Calculated properties

formula	space group	system	functional	net spin moment [μ_B/atom]	measured
Ni8AgAu	P2/m	-	PBEsol+SOC	0.48	-
1T-manganese diselenide	-	under biaxial strain of +0.75% in the (0001) plane	LDA	0.93	MnSe2 (P-3m1): saturation moment per atom 1.3 μB (monolayer, film, approximate, MBE-grown on GaSe-seeded GaAs)